First-principles data

crystal & case & method & remark & ΔE‡ (from the adsorbed state) [eV] & energy of the transition state above the separated reactants [eV] & reverse barrier from the adsorbed products [eV] & overall energy barrier including desorption (largest rise from any state to a later one) [eV] \\
\hline
α-cristobalite SiO2(101) with 4.9 single silanols per nm² & reaction O-HfCl2(OH)* + H2O → O-HfCl(OH)2* + HCl (co-reactant's ligand exchange; following O-H* + HfCl4 → O-HfCl3* + HCl and then O-HfCl3* + H2O → O-HfCl2(OH)* + HCl; the grafted Hf is bonded to one O and one OH of the surface), 1.63 nm² cell & RPBE//r2SCAN+rVV10 & r2SCAN+rVV10 missed its lab check on barriers & 0.88 & 0.47 & 0.31 & 0.88 \\